Simulation summary

Within r2SCAN+rVV10, polar orthorhombic (Pca2_1) HfO2, W on 6.25% of cation sites, compensating cation vacancies on 3.12% of cation sites (stress-free, one quasi-random Hf29W2O64 cell) is found to have an effective number of nearest neighbors of W of 5.8, an average bond length l_av of W of 1.939 Å, an effective number of nearest neighbors of Hf of 6.7, an average bond length l_av of Hf of 2.127 Å, an effective number of nearest neighbors of O of 3.2 and an average bond length l_av of O of 2.107 Å.